Simulation summary

r2SCAN+rVV10 run on bare a-InGaZnO4, surface Ga atom (bonded to 3 O, and to Cl of the adsorbate; 1.1 Å below the adsorbate-free surface's top heavy atom) beside reacted SiHCl3 (split into Cl2HSi (on O and Zn) and Cl (on Ga)), 0.86 nm⁻² coverage (remark: one small patch, and a learned potential made the glass; other products may be lower) finished: distance from Ga to its nearest bonded O neighbour = 1.81 angstrom, longest Ga–O bond length = 1.89 angstrom, r(Ga_surf–Cl_ads) = 2.14 angstrom